First-principles data

r2SCAN with HSE06 band edges predicts that interstitial N in AlIn2N3 [Cmc2_1] has an E_c − ε(+/0) of 0.09 eV. r2SCAN with spin–orbit coupling gives IrRuNi14 [Amm2] a m_L(Ru) with spins along the c direction of 0.045 Bohr magnetons, a m_L(Ir) with spins along the c direction of 0.008 Bohr magnetons, an orbital contribution to the Ru magnetic moment with spins oriented along the a axis of 0.040 Bohr magnetons and an orbital contribution to the Ir magnetic moment with spins oriented along the a axis of 0.011 Bohr magnetons. r2SCAN gives La2P4O13 [C2/c] (at 300 K) a median phonon mean free path for heat conduction of 25 nm. r2SCAN with spin–orbit coupling gives AlNi6Sb [P4/mmm] a magnetocrystalline anisotropy K of -0.035 MJ/m³ and a magnetic anisotropy energy (MAE) of -0.0041 meV per magnetic atom. r2SCAN gives Bi6AsO12 [R-3] a position of the lowest plasmon resonance of 0.82 eV and a spectral width of the transmission window above the plasmon of 0.00 eV. r2SCAN gives Y3PtGa5 [P-62m] a V_zz at the Pt nucleus of 0.90 ×10²¹ V/m² and an EFG asymmetry parameter η at the Pt site of 0.00. r2SCAN predicts that RuUSi [Pnma] has a U 6d PDOS at E_F (states/eV/U atom) of 0.29, a U 5f PDOS at E_F (states/eV/U atom) of 1.31, a Ru 4d PDOS at E_F (states/eV/Ru atom) of 0.37 and a Si 3p PDOS at E_F (states/eV/Si atom) of 0.21. r2SCAN predicts that Pt2FeHf [P4/mmm] has a V_zz at the Pt nucleus of 4.45 ×10²¹ V/m² and an EFG asymmetry parameter η at the Pt site of 0.99. r2SCAN predicts that AuNb4C2Sb [P-6m2] has a V_zz at the Au nucleus of -36.5 ×10²¹ V/m², an EFG asymmetry parameter η at the Au site of 0.00, an Au quadrupolar coupling constant C_Q (absolute value) of 483 MHz, a position of the highest-frequency peak in the gold NQR spectrum of 242 MHz and a V_zz at the C nucleus of 0.01 ×10²¹ V/m². r2SCAN with spin–orbit coupling predicts that TaNiP2 [Pnma] (remark: The undoped crystal's own electrons and holes change the coefficient by 10 μV/K or more up to 10²¹ per cm³ at 300 K, up to 10²¹ at 600 K and up to 10²¹ at 900 K, and the second set's often at heavier doping and lower temperature too. Those values hang on the overlap, and on giving electrons and holes the same relaxation time. r2SCAN can close a real gap) has a Seebeck coefficient S (undoped, DOS scattering, 300 K) of -3 μV K⁻¹, a Seebeck coefficient S (undoped, DOS scattering, 600 K) of 3 μV K⁻¹ and a Seebeck coefficient S (undoped, DOS scattering, 900 K) of 8 μV K⁻¹. r2SCAN with HSE06 band edges gives W substituting for Ta in monoclinic TaLaO4 a photoluminescence linewidth at 300 K for recombination of a valence-band hole with the defect in charge state 0 of 0.69 eV. r2SCAN gives Zn8Pt4Mg [I4/mmm] a V_zz at the Pt nucleus of -18.7 ×10²¹ V/m² and an EFG asymmetry parameter η at the Pt site of 0.16. r2SCAN with spin–orbit coupling gives GaMnCrC [P-6m2] a magnetocrystalline anisotropy K of 0.15 MJ/m³ and a magnetic anisotropy energy (MAE) of 0.021 meV per magnetic atom. HSE06 with spin–orbit coupling predicts that Al2Se5 [C2/m] has an intrinsic conductivity per unit relaxation time (σ/τ) at T = 900 K of 5.2e-05 ×10¹⁸ per Ω m s. r2SCAN predicts that IrRuLa4 [C2/c] has a V_zz at the Ir nucleus of 8.02 ×10²¹ V/m² and an EFG asymmetry parameter η at the Ir site of 0.90. r2SCAN gives Zr5Sc [P-62m] a number of electrons per f.u. not assigned to any atom of 0.05.